First-principles data

formula	space group	system	functional	remark	result
La₂CrIr₃P₄	P-4m2, no. 115	neutral lanthanum vacancy, 30 atoms per supercell, pure elements as reference	r2SCAN	not the ground state	ΔE_f 5.0 eV
Hf₂Ti₂Se₇Te	-	two-dimensional crystal	r2SCAN+SOC	-	N(E) within ~0.4 eV of E_F 0.292 states/eV per atom
ordered PtS₁.₂₅Te₀.₇₅	Pm, no. 6	neutral sulfur self-interstitial, 24 atoms per supercell, pure elements as reference	r2SCAN+rVV10	-	ΔE_f 1.0 eV
TiRh₂	-	(010)-oriented film, ca. 12 Å thick, outermost titanium exchanged for tantalum	LDA	-	work function φ 5.2 eV
Mg₂Zn₃Ga₄(110) surface	Fmmm, no. 69	thickness t = 6.6 Å	PBEsol	doubtful: the cells may differ in a second way, such as a distortion that only some of them made, so their differences needn't come from the stated change	work function φ 4.2 eV
Hf₆Al₂N	Fm-3m, no. 225	neutral nitrogen vacancy, 36 atoms/cell	r2SCAN-L	-	N(E) within ~0.4 eV of E_F 0.751 states/eV per atom
LaScO₃	P2₁/m, no. 11	neutral scandium-on-lanthanum antisite, 30 atoms per supercell, pure elements as reference	vdW-DF-cx	doubtful: it includes the strain energy of another functional's geometry	ΔE_f 1.1 eV
Rb₄HCl₂Br	P2/m, no. 10	-	r2SCAN	-	lattice parameter a 8.089 Å; unit-cell parameter b 4.674 Å; lattice constant c 8.107 Å
Sn₂Si₆C₇Ge	R3m, no. 160	neutral carbon vacancy (site 6 of 7), 48 atoms per supercell, pure elements as reference	HSE06	doubtful: it includes the strain energy of another functional's geometry	ΔE_f 3.8 eV
GaAl₃P₂Sb₂(010) surface	Cm, no. 8	thickness t = 6.2 Å	HSE06	-	electron affinity 4.8 eV
V₁₀Mn(001) surface	C2/m, no. 12	thickness t = 14.6 Å	r2SCAN	-	work function φ 3.9 eV
TaCuGe	Pnma	neutral Ge vacancy, 24-atom cell, from the pure elements	PET-MAD-S 1.6 (machine-learned potential)	-	ΔE_f 1.7 eV
WNi₆Cu₅	Cmmm, no. 65	-	EAM (force field)	doubtful: it relaxed to a cell whose proportions differ from the given one's by over 8%	incompressibility 155 GPa
Ta₂Cr₂MoFe	C2/m, no. 12	-	PBEsol	-	mass density 12.17 g/cm^3; avg. NN distance r_NN 2.579 Å; lattice parameter a 8.474 Å; unit-cell parameter b 4.856 Å; lattice constant c 4.976 Å; lattice parameter β (conventional cell) 124.6 degrees
NaCuF₃(001) surface	Pnma, no. 62	thickness t = 5.4 Å	PBEsol+U	doubtful: the run may have ended in a false, metastable or unconverged electronic or spin state	magnetic moment per atom 0.0 μB per atom
Rh₂PtIn	I4/mmm, no. 139	-	WC	-	N(E) within ~0.4 eV of E_F 1.103 states/eV per atom